We ran HSE06 on near-interface V_O for SiO2 on the polar c-plane faces of 4H-SiC (0.7 Å into the amorphous SiO2 from interface 2, the C face, (000-1), of 4H-SiC against SiO2, at a site bonded to 1 C + 1 Si) (remark: one site in one model; shallow levels aren't counted) and found that its stable net charge throughout the forbidden gap of the 4H polytype of SiC is 0.00 e.